Crystal, Space group, Case, Method, Surface energy γ [J/m^2]
Ti2WNi, P4/mmm, "(110) surface, 8.8 Å film", EAM (force field), 1.79
RbBi2Br7 (rubidium bismuth bromide), P-1, "(0 1 0) face, slab thickness = 9.1 Å", DFT-PBEsol, 0.04